Computed values

formula	space group	system	theory	remark	result
Ta2N	P-31m	dissolved Pt, rich limits set by the pure elements or spontaneous vacancies, ignoring other compounds	PBEsol on r²SCAN geometries	the same calculation in r2SCAN missed its lab check; this route is in doubt	activation energy for Ta-vacancy-mediated diffusion at equilibrium under Ta-rich conditions, referenced to the most stable site 5.86 eV; N-rich equilibrium activation enthalpy of diffusion via V_Ta, with its most stable site as the zero of energy 4.28 eV
InP	F-43m	Ge on In's site at the In core of the Lomer edge dislocation, Burgers vector 1/2⟨110⟩, line along ⟨110⟩, glide plane (001), core structure: 5/7 ring, one defect per 16.7 Å of line	r2SCAN	this method missed its lab check in Si; includes the potential of a charged line, which depends on the cell; the crystal between the cell's cores is strongly sheared	Eb to the dislocation (Eb > 0 attractive), EF − E_VBM = 0.37 eV 1.25 eV; Eb to the dislocation (Eb > 0 attractive), EF − E_VBM = 0.61 eV 1.25 eV
bare α-Al2O3(0001)	-	reaction Al* + 3 iPrOH(g) → Al vacancy holding 3 H + Al(OiPr)3(g) at a top Al atom (originally bonded to 3 O), 1.37 nm² cell	ωB97M-V//r²SCAN+rVV10	r2SCAN+rVV10 missed its lab check on which materials etch	overall reaction energy, normalised to the number of atoms removed -0.45 eV
antipolar Pbca phase of ZrO2 with Ba substituted on 6.25% of the cation sites and 3.12% of the O sites vacant for charge compensation	-	polar-phase (001) in-plane lattice, ε∥ = +2%, this phase in its lowest-energy epitaxial orientation, single quasirandom Zr30Ba2O62 supercell	HSE06 on r²SCAN+rVV10 geometries	not checked against measurements	ΔE vs. polar Pca21 film -25.6 meV per formula unit
vitreous In2O3	-	reaction In-O + HCl → In-Cl + H-O of one molecule with one In-O bond, single reaction site chosen for low E_product, 2.02 Å bond, first shell of attacked In: 5 O, of leaving O: 3 In, θ at O = 91° and 119° relative to the bond	PBE0-D3(BJ) on r²SCAN+rVV10 geometries	the same calculation in r2SCAN+rVV10 missed its lab check on reaction energies; a learned potential made the glass; other bonds change too; the search is unsure in glasses with a metal; the molecule falls apart with no barrier; the attacked bond doesn't fully break	ΔrE relative to the infinitely separated molecule and glass, negative if exoergic -0.81 eV
insertion channel of the gas-phase SiF2 + GeH4 reaction leading to GeH3SiHF2	-	-	transition-state theory with Eckart tunneling on ωB97M-V//ωB97X-D3(BJ)	this method missed its lab check on rates; may be far slower at low pressure	common logarithm of the high-pressure limiting rate coefficient in cm³ molecule⁻¹ s⁻¹ at 100 °C -32.7; common logarithm of the high-pressure limiting rate coefficient in cm³ molecule⁻¹ s⁻¹ at 200 °C -28.5; common logarithm of the high-pressure limiting rate coefficient in cm³ molecule⁻¹ s⁻¹ at 300 °C -25.7; common logarithm of the high-pressure limiting rate coefficient in cm³ molecule⁻¹ s⁻¹ at 400 °C -23.7
diamond-cubic Ge	Fd-3m	chromium interstitial, at the measured lattice, charge +1, spin 5/2, about Td symmetry, nucleus: Ge with 4 Ge at 2.43 to 2.44 Å, 5.01 Å from the atom with the most spin, mean of 4 alike	PBEsol on HSE06 geometries	the isotropic part lacks core polarization	⁷³Ge Fermi contact hyperfine interaction -2.60 MHz; b(⁷³Ge) (hyperfine tensor with A∥ = a + 2b) -0.07 MHz
Si4O5N2/Si(001) stack	-	N atom (bonded to 3 Si at 1.71 to 1.93 Å; 4.2 Å from the defect's centre; 4.1 Å into the amorphous Si4O5N2 from the other interface) at a Si dangling bond (backed by two N and one O) with added O (charge -1; 2.7 Å into the amorphous Si4O5N2 from the interface) in a stack	PBEsol ΔSCF on HSE06 geometries	atoms' shifts narrowly missed their lab check; one small model of the interface	N 1s core-level shift relative to the same atom in the defect-free structure -1.51 eV; N 1s core-level shift in the initial-state approximation, with respect to the same atom in the absence of the defect -1.30 eV; final-state contribution to the N 1s core-level shift relative to the same atom without the defect -0.21 eV
4H-SiC(0001), with one OH on each top Si atom	-	ordered monolayer of the aminosilane C14H16F17NSi (O-H* + R-SiMe2(NMe2) → O-SiMe2R* + HNMe2, R = 1H,1H,2H,2H-perfluorodecyl), 2.44 molecules per nm², 1 per cell	BEEF-vdW on rev-vdW-DF2 geometries	this kind of calculation missed its lab check; on the hexagonally stacked one of this polytype's two terraces; such changes were mostly too negative; the uncoated slab has two close forms, which differ in work function	coating-induced work function change Δφ from the vacuum level shift under flat-band conditions 0.48 eV
amorphous InGaZnO_x (In/Ga/Zn molar ratio 1/4/1)	-	O atom (bonded to 2 Ga and 1 Zn; to 1 In, 2 Ga and 1 Zn without the defect; 1.88 Å from the defect) at interstitial H (charge +1; as a hydroxyl; nearest metals Ga at 2.4 Å, Ga at 2.4 Å, Ga at 2.8 Å, Zn at 2.9 Å and Ga at 3.0 Å)	r2SCAN	not checked against measurements; a learned potential made the glass; without the cell's charged background, about 0.2 eV higher per unit of positive charge; with the core hole its sign may differ	initial-state O 1s core-level shift (CLS) from the mean O binding energy in the defect-free film 0.33 eV; ΔEB(O 1s, initial state) with respect to the same site in the defect-free cell 0.04 eV
cubic Cu	Fm-3m	cobalt atoms randomly occupying copper lattice sites, c = 2.9/100 per lattice site, FM starting guess	PBEsol	a cell was relaxed with other moments than it ended with	mass density 9.35 g/cm³; (V − V_perfect)/V_perfect at equal number of lattice sites (uncertainty ≥ 0.5 pp) 0.0 %
cubic HfN	Fm-3m	under [111] uniaxial tensile stress	r2SCAN	past the first instability in r2SCAN	stored elastic energy at 50% elongation 2210.3 meV atom⁻¹
bilayer of WSiGeN4 (N-Si-N-W-N-Ge-N from the bottom) on WSi2N4 sliding from AbBcBbA BaAcAaB to AbBcBbA CbBaBbC stacking	-	registry given bottom first, anions in caps, strained to a shared lattice constant a	rev-vdW-DF2	not checked against measurements; this method probably binds layers somewhat too strongly	interlayer binding energy (in AbBcBbA BaAcAaB stacking) 26.35 meV/Å²; sliding barrier (out of AbBcBbA BaAcAaB stacking) 44.08 meV per unit cell; sliding barrier per area (out of AbBcBbA BaAcAaB stacking) 5.917 meV/Å²; sliding barrier (out of AbBcBbA CbBaBbC stacking) 0.48 meV per unit cell
monoclinic HfO2	-	indium atom occupying a hafnium lattice site adjacent to a sulfur atom occupying an oxygen lattice site, charge 0, spin 1/2, on the O site with 3 Hf at a mean 2.08 Å, about C1 symmetry, nucleus: O with 3 Hf at 2.08 to 2.14 Å, 2.99 Å from the atom with the most spin	PBEsol on HSE06 geometries	this charge is never the stable one	isotropic hyperfine parameter a for ¹⁷O -5.20 MHz; anisotropic part b of the ¹⁷O hyperfine interaction (A∥ = a_iso + 2b) -4.52 MHz; ¹⁷O quadrupole coupling constant 1.56 MHz; local spin population from Voronoi analysis 0.032 electrons
HF-assisted hydrolysis of the Si–N bond in the silicon nitride cluster model Si(NH2)3-NH2 in aqueous solution	-	microsolvated by 3 extra waters, 1 mol/L etchant, associative route	r²SCAN-D4/SMD//B3LYP-D4	this method missed its lab check; the change with temperature is unreliable; another of the molecules may react from a side branch more easily; ωB97M-V's Si-N barriers are far below those from measured etch rates	log10 of the pseudo-first-order Eyring rate constant per bond in s⁻¹ at 80 °C and 1 mol/L etchant 6.8
As_In near the HfO2/In-terminated InAs(001) interface	-	6.7 Å into the InAs from interface 2, the lower cation-terminated (001) face of InAs against HfO2, at a site bonded to 4 As	HISS	one site in one model; the same calculation in HSE06 missed its lab check	effective Hubbard correlation energy U of the defect at charge +1 0.29 eV
(101)-oriented α-cristobalite SiO2 with a single-silanol surface concentration of 4.9 × 10¹⁴ cm⁻²	-	N atom (in C2H6GaN; bonded to 2 C and Ga; accepting an H bond from O) of the adsorbed product of the step O-Ga(NMe2)2* + H → O-Ga(NMe2)* + HNMe2 (earlier: Ga(NMe2)3 monomer binds at O-H and loses NMe2 as HNMe2), adsorption density 0.61 nm⁻²	PBEsol ΔSCF on r²SCAN+rVV10 geometries	its lab check passed, but had no case like this; the product may have lower forms	N 1s BE (vs. E_vac of the adsorbate-free surface, one-point calibration to experiment) 404.22 eV
amorphous In-Zn oxide (In:Zn = 1:1)	-	O atom (bonded to 2 In and 2 Zn at 1.92 to 2.27 Å) (the lower in coupling of 2 such), defect-free, quenched sample 7	r2SCAN	such values missed their lab check; a learned potential made the glass	NQCC C_Q for ¹⁷O 1.82 MHz; asymmetry parameter of the nuclear quadrupole interaction 0.34
gas-phase dissociation CuCp(PH3) → Cu(PH3) + Cp	-	-	CCSD(T)//ωB97X-D3(BJ)	not checked against measurements	D_0 4.05 eV
otherwise H-covered Si(001)-2×1	-	band of the symmetric B-Cl stretch of Cl bonded to B (mixed with the motion of the slab's own bonds; Si-B stretch of B bonded to two Cl and Si; one mode per cell) at the reacting site after the step BCl3(g) → BCl2* + Cl* (at the two atoms of one dimer (bare Si and bare Si)), 2.4 nm² cell	r²SCAN+rVV10	the product may have lower forms	proportion of the band due to the named motion 37 %
reaction Rh(C2H4)2(acac)* → Rh(CH3C(O)CHC(CH2)O)(C2H4)2* + H* on Rh(111) precovered with 5.1 C2H5 per nm²	-	1.57 nm² cell, acac: acetylacetonate	optB88-vdW//rev-vdW-DF2	the same calculation in rev-vdW-DF2 missed its lab check on clean surfaces' barriers; the barrier may be too high, as the path starts above the reactants' lowest state	ETS − EIS, with the adsorbed reactant as initial state 1.56 eV; saddle-point energy with respect to the gaseous reactant 0.59 eV
reaction Ti(N(CH3)2)4* → Ti(CH3NCH2)(N(CH3)2)3* + H* on Si-terminated C54-TiSi2(111) precovered with 13.2 H per nm²	-	surface cell area 1.82 nm²	harmonic transition-state theory on RPBE//rev-vdW-DF2	the layer has a lower arrangement that the search missed; the surface itself rearranges; counts from the reactant's rearranged layer; the search may have missed a lower arrangement of the layer; may include a further rebuilding of the surface; any barrier to entering the layer is left out; may be too fast, as any rise to the separated fragments isn't counted	log10 of the reactive sticking coefficient at 300 °C, neglecting site blocking by the layer -32.4
the reaction SiH3SiH* → SiH3* + SiH* on Si-terminated ZrSi2(021) (axes c < a < b)	-	-	harmonic transition-state theory on RPBE//rev-vdW-DF2	a bond is so stretched that an adsorbate may be little more than its pieces; the barrier may be far too high, as the path may not begin at the reactant's lowest pose; the path may not begin at the reactant's pose	log10(kf/s⁻¹) at 200 °C 8.4; log10(kf/s⁻¹) at 300 °C 9.3; log10(kf/s⁻¹) at 400 °C 9.8
amorphous-phase Ga2O3	-	Ga atom (bonded to 4 O; 3.68 Å from the defect) at interstitial H (charge -1; as H on metal; nearest metals Ga at 1.5 Å, Ga at 2.2 Å, Ga at 2.7 Å, Ga at 2.8 Å and Ga at 2.9 Å)	r2SCAN	such values missed their lab check; a learned potential made the glass; usually not the lowest form at this charge	C_Q(⁷¹Ga) -17.8 MHz; asymmetry parameter of the nuclear quadrupole interaction 0.65
gaseous BH3(NMe3)	-	name: trihydrido(trimethylamine)boron	binary-encounter-Bethe (BEB) theory on G0W0 levels//ωB97X-D3(BJ)	not checked against measurements	total ionisation cross section σ_ion for 100 eV electrons 14.1 Å²; total ionisation cross section σ_ion for 200 eV electrons 11.0 Å²; total ionisation cross section σ_ion for 500 eV electrons 6.42 Å²; total ionisation cross section σ_ion for 1000 eV electrons 3.87 Å²
amorphous In-Ga-Zn oxide (In:Ga:Zn = 1:1:4)	-	Zn atom (bonded to 4 O; 3.55 Å from the defect) at an O vacancy with one H 3.6 Å away (charge -1; as H on metal; the missing O was bonded to 2 In and 2 Zn; the metals nearest to the vacant site are In at 1.8 Å, In at 2.1 Å, Zn at 2.3 Å, Zn at 2.4 Å and In at 3.5 Å)	r2SCAN	not checked against measurements; a learned potential made the glass; it may ionize in a larger cell; metals trap two of the electrons, and in HSE06 such forms are almost never as stable as charge +1; without the cell's charged background, about 0.2 eV higher per unit of positive charge; with the core hole its sign may differ	initial-state Zn 1s core-level shift (CLS) from the mean Zn binding energy in the defect-free film -0.51 eV; ΔEB(Zn 1s, initial state) with respect to the same site in the defect-free cell 0.04 eV
amorphous InGaZnO_x (In/Ga/Zn molar ratio 2/1/1)	-	O atom (neighbours Zn at 1.99 Å (which has 4 O), Zn at 2.02 Å (5 O), Zn at 2.06 Å (4 O), In at 2.22 Å (6 O)), quenched structure 6, no defects, broadening of 1 eV, energy axis shifted so the ZnO peak matches experiment	LAK with a full core hole on r²SCAN geometries	not checked against measurements; a learned potential made the glass	O K-edge XAS peak cross-section (1st of 3 peaks) 1.47 Mb; X-ray absorption cross-section σ at the 2nd of 3 O K-edge peaks 0.67 Mb; photoabsorption cross-section σ at the 3rd of 3 O K-edge peaks 0.45 Mb
trigonal W2C	P-31m	O_i diffusion	r²SCAN+rVV10 on rescaled r²SCAN geometries	not checked against measurements	migration energy for three-dimensional diffusion excluding zero-point energy 2.04 eV; 3D diffusion barrier with r2SCAN zero-point correction 2.02 eV
vitreous Y2Si2O7	-	reaction Y-O + NH3 → Y-NH2 + H-O of one molecule with one Y-O bond, single representative site, r(Y–O) = 2.37 Å, 7 O on the attacked Y, 1 Si + 2 Y on the leaving O, angles to the bond 87°/129°	PBE0-D3(BJ) on r²SCAN+rVV10 geometries	not checked against measurements; a learned potential made the glass; other bonds change too; the search is unsure in glasses with a metal	ΔE(free molecule + empty glass → pre-reaction complex) 1.66 eV
nitrogen on the oxygen site with added hydrogen near the interface of a-SiO2 on a-InGaZnO4	-	1.3 Å into the a-InGaZnO4 from interface 1	HISS	one site in one model; a metastable level in HSE06; the glass itself may hold the carrier; the passivant doesn't stay bonded at the defect; includes a wider rearrangement of the stack; an unsure charge correction; the same calculation in HSE06 missed its lab check	thermodynamic charge-state transition energy (+6/+5) measured from the valence band top of amorphous InGaZnO4 2.88 eV; thermodynamic charge-state transition energy (+4/+3) measured from the valence band top of amorphous InGaZnO4 3.40 eV
clean rutile SnO2(110) surface	-	surface Sn atom (bonded to 5 O, and to O of the adsorbate; 1.5 Å below the adsorbate-free surface's top heavy atom; one of 2 alike) beside reacted HCOOH (split into CHO2 (on Sn) and H (on O)), adsorption density 0.78 nm⁻²	r²SCAN+rVV10	other products may be lower	shortest Sn–O bond 2.05 Å; longest Sn–O bond length 2.07 Å; substrate–adsorbate bond distance d(Sn–O) 2.14 Å
encounter complex in the gas-phase protolytic reaction of RhCl(CO)2 with CH3SH yielding Rh(CH3S)(CO)2 and HCl	-	in the singlet electronic state	PW6B95-D3(BJ)//ωB97X-D3(BJ)	not checked against measurements	H(298 K) − ΣH(free reactants, 298 K) -128.3 kJ/mol